Calculated properties

Formula  Symmetry  Theory  Remark  net spin moment [μ_B/atom]
CuPd3Ca4  Pmm2  r2SCAN meta-GGA  -  0.00
Sc2C  R-3m  r2SCAN meta-GGA  the magnetic order is undecided  0.06
Sn16SbB7F56  Cm  r2SCAN+rVV10  -  0.00
TaTiN  P4/nmm  r2SCAN meta-GGA  -  0.00
ReLa2O5  I4/m  HSE06 hybrid DFT  -  0.00
InZrMg  Amm2  r2SCAN meta-GGA  -  0.00
SnLiRbF6  P-31c  r2SCAN+rVV10  -  0.00
Ir2NbTi3  Pmmm  r2SCAN meta-GGA  -  0.00